DFT results

formula, symmetry, case, functional, result
HfS3, -, "sheet, +2.4% biaxial strain in its plane", DFT (r2SCAN), mean distance to the nearest neighbour 2.329 Å; height between the outermost atoms 5.755 Å; shortest distance from Hf to its first shell of neighbours 2.589 Å; longest distance from Hf to its first shell of neighbours 2.772 Å
α-GeTe, R3m, "+1.6% biaxial strain in the (0001) plane, other dimensions held", DFT-PBEsol, mean distance to the nearest neighbour 2.851 Å; shortest distance from Ge to its first shell of neighbours 2.851 Å; longest distance from Ge to its first shell of neighbours 3.171 Å
Mg₄PBr₅, No. 189, at the lattice parameters of Mg₄PCl₅, DFT-PBE, mean distance to the nearest neighbour 2.504 Å; mean distance from the Br site to its 3 nearest neighbours 2.589 Å
Mn₂Fe₃, No. 69, "uniaxially strained by +2.4% along [010], zero transverse strain", DFT-PBEsol, mean distance to the nearest neighbour 2.400 Å; shortest distance from Mn to its first shell of neighbours 2.359 Å; longest distance from Mn to its first shell of neighbours 2.438 Å